First-principles data

At the r2SCAN+rVV10 level, the chlorine interstitial in Ba2Zn2P3 [#12] (remark: may include the filling of a band, with the framework broken) shows a single-atom chlorine binding energy in the host of 1.74 eV.

At the r2SCAN level, interstitial Cl in Co2Si [Pnma] (remark: with the framework broken) shows a single-atom chlorine binding energy in the host of -5.63 eV.

At the r2SCAN level, the chlorine interstitial in A15 Nb3Si [#223] shows a single-atom chlorine binding energy in the host of -2.76 eV, an excess volume of the cell with one added Cl atom over the pristine cell of 22.5 Å^3 and a net spin moment change of the simulation cell after inserting one chlorine atom of 0.00 μ_B.

At the r2SCAN level, the chlorine interstitial in BaMg8Al4 [#139] shows a single-atom chlorine binding energy in the host of 1.91 eV, an excess volume of the cell with one added Cl atom over the pristine cell of 23.1 Å^3 and a net spin moment change of the simulation cell after inserting one chlorine atom of 0.00 μ_B.

According to r2SCAN, the chlorine interstitial in Sc2NiAl8 [#123] has a single-atom chlorine binding energy in the host of -2.21 eV, an excess volume of the cell with one added Cl atom over the pristine cell of 16.8 Å^3 and a net spin moment change of the simulation cell after inserting one chlorine atom of 0.00 μ_B.

At the r2SCAN level, interstitial Cl in Ba2ZnGa [P21/m] shows a single-atom chlorine binding energy in the host of 3.05 eV, an excess volume of the cell with one added Cl atom over the pristine cell of 26.8 Å^3 and a net spin moment change of the simulation cell after inserting one chlorine atom of -1.74 μ_B.

According to r2SCAN, the chlorine interstitial in Ta2V2C3 [#12] has a single-atom chlorine binding energy in the host of -2.47 eV, an excess volume of the cell with one added Cl atom over the pristine cell of 16.2 Å^3 and a net spin moment change of the simulation cell after inserting one chlorine atom of 0.00 μ_B.

At the r2SCAN level, the chlorine interstitial in ScFeB4 [#55] shows a single-atom chlorine binding energy in the host of -7.47 eV, an excess volume of the cell with one added Cl atom over the pristine cell of 22.2 Å^3 and a net spin moment change of the simulation cell after inserting one chlorine atom of 2.15 μ_B.

At the r2SCAN level, the chlorine interstitial in sapphire (Al2O3) shows a single-atom chlorine binding energy in the host of -10.00 eV, an excess volume of the cell with one added Cl atom over the pristine cell of 18.9 Å^3 and a net spin moment change of the simulation cell after inserting one chlorine atom of 1 μ_B.

According to r2SCAN+rVV10, the chlorine interstitial in Zn3Te2Se [#9] (remark: with the framework broken) has a single-atom chlorine binding energy in the host of -1.02 eV.

According to r2SCAN, the chlorine interstitial in Zr6C3O2 [#12] has a single-atom chlorine binding energy in the host of 0.26 eV, an excess volume of the cell with one added Cl atom over the pristine cell of 13.7 Å^3 and a net spin moment change of the simulation cell after inserting one chlorine atom of 0.00 μ_B.

At the r2SCAN level, the chlorine interstitial in Ba2LaO3 [#71] (remark: with one O atom pushed out of its site, with the framework broken) shows a single-atom chlorine binding energy in the host of 1.79 eV.